Q: What does HSE06 give for Hf-site Cd (Cd(Hf)) in monoclinic hafnium oxide (P2₁/c, monoclinic) (spin-polarized, total moment 0 μB at charge state 0 and 1 μB at charge state -1) (remark: a lower electronic state was found; one charge is never the lowest (negative U); one vibration describes it poorly; from an extrapolated curve; such values missed their lab check)?
A: The Huang–Rhys factor in charge state -1, starting from the geometry of charge state 0 is 150.

Q: What does DD-r2SCAN give for O-site F (F(O)) in alpha-quartz silica (P3₂21, trigonal) (total spin moment of 1 μB in the 0 charge state and 0 μB in the -1 charge state, with a metastable structure in the 0 charge state) (remark: one charge is never the lowest (negative U); it has rearranged away from the named sites; one vibration describes it poorly; such values missed their lab check)?
A: The Huang–Rhys factor in charge state 0, starting from the geometry of charge state -1 is 120, the effective phonon energy at charge 0, 0/-1 configuration coordinate is 24 meV, the Huang–Rhys factor in charge state -1, starting from the geometry of charge state 0 is 85, the effective phonon energy at charge -1, 0/-1 configuration coordinate is 34 meV, the emission FWHM at 0 K for electron capture in charge state 0 is 0.52 eV and the full width at half maximum of the emission band at 0 K for hole capture at charge -1 is 0.68 eV.